Computed values

Calculations on a neutral nitrogen vacancy (V_{N}) (site 3 of 4) in Mo7N8Ti (P3m1, trigonal) (32-atom supercell, elemental reference states) with DFT (PBEsol) yield a defect formation enthalpy ΔH_f of 2.00 eV.
Calculations on neutral antisite zinc on the tin sublattice (Zn_{Sn}) in zinc tin phosphide (P-4m2, tetragonal) (32-atom supercell, elemental reference states) with SevenNet-l3i5 (machine-learned potential) yield a defect formation enthalpy ΔH_f of 0.22 eV.
With vdW-DF-cx, we obtain for neutral antisite silicon on the carbon sublattice (Si_{C}) (next to 1 Hf and 3 Si) in C5HfSi4 (I-4, tetragonal) (40-atom supercell, elemental reference states) (remark: doubtful: it includes the strain energy of another functional's geometry) a defect formation enthalpy ΔH_f of 3.03 eV.
With DFT (r2SCAN), we obtain for a neutral selenium vacancy (V_{Se}) (next to 2 Bi and 4 Sb) in a sheet of BiSb3Se2Te4 (20-atom supercell, elemental reference states) (remark: doubtful: it includes the strain energy of another functional's geometry) a defect formation enthalpy ΔH_f of 1.95 eV.
Calculations on a neutral tin vacancy (V_{Sn}) in a sheet of barium tetrafluorostannate (24-atom supercell, elemental reference states) with PBE+D3 yield a defect formation enthalpy ΔH_f of 4.03 eV.
Calculations on a neutral platinum vacancy (V_{Pt}) in PtSi2Zr (Pmc21, orthorhombic) (32-atom supercell, elemental reference states) with rVV10 (remark: doubtful: it includes the strain energy of another functional's geometry) yield a defect formation enthalpy ΔH_f of 1.87 eV.
Calculations on a neutral sulfur vacancy (V_{S}) (site 1 of 4) in NbS8W3 (Pmm2, orthorhombic) (24-atom supercell, elemental reference states) with PBE+D3(BJ) yield a defect formation enthalpy ΔH_f of 3.66 eV.
Calculations on a neutral Ge-on-Zr antisite in Zr2GeSiO8 (P-4m2) (24-atom cell, from the pure elements) with AM05 (remark: doubtful: it includes the strain energy of another functional's geometry) yield a defect formation enthalpy ΔH_f of 5.75 eV.